DFT results

According to r2SCAN, intermetallic Hf4Pt3Co in Pm has a Co-site bond length averaged over the 9 nearest neighbours of 2.754 Å.